Computed values

With HSE06, we obtain for a Ni atom occupying an In lattice site in cubic ordered In₀.₇₅Al₀.₂₅As (space group P-43m, No. 215) (chemically ordered alloy) a r_min(Ni–As), charge state q = 0 of 2.39 Å, a Ni dopant offset from the lattice site at q = 0 of 0.02 Å, a r_min(Ni–As), charge state q = -1 of 2.42 Å and a Ni dopant offset from the lattice site at q = -1 of 0.15 Å.